Simulation summary

crystal; system; functional; remark; result
(CH3)2AlCl adsorbed on unterminated Ru(10-10); coverage 1.09 per nm², intact; r2SCAN+rVV10; "this method missed its lab check; counts from the monomer, though the vapour can be largely dimers; at best metastable, as a reacted form is lower in r2SCAN+rVV10"; binding energy to the surface (negative if bound) -3.09 eV
W(CO)6 adsorbed on bare α-Al2O3(0001); coverage 0.73 per nm², intact; rev-vdW-DF2//r2SCAN+rVV10; not checked against measurements; binding energy to the surface (negative if bound) -1.01 eV
EtNH2 adsorbed on amorphous SiO2 with 4.1 OH per nm²; coverage 0.69 per nm², intact; HSE06-D3//r2SCAN+rVV10; "the same calculation in r2SCAN+rVV10 missed its lab check; one small patch, and a learned potential made the glass; the surface is metastable, as it has a lower form"; binding energy to the surface (negative if bound) -1.15 eV
acetic acid adsorbed on amorphous HfO2 with 6.7 OH per nm²; coverage 0.84 per nm², intact; RPA@PBEsol//r2SCAN+rVV10; "not checked against measurements; one small patch, and a learned potential made the glass"; binding energy to the surface (negative if bound) -1.08 eV
N2H4(ads) on NH-precovered Mo(110) with a NH areal density of 7.1 × 10^14 cm⁻²; 1.12 nm² cell; rev-vdW-DF2; "this method missed its lab check on clean surfaces; the layer has a lower arrangement that the search missed; the search may have missed a lower arrangement of the layer"; "ΔE_ads (negative for stable adsorption) -1.05 eV; adsorption energy penalty vs. the clean surface (positive = weaker binding) 0.68 eV"
Zr(NEtMe)4 adsorbed on Si(111), with one H on each top Si atom; coverage 0.65 per nm², intact; rev-vdW-DF2//r2SCAN+rVV10; not checked against measurements; binding energy to the surface (negative if bound) -0.67 eV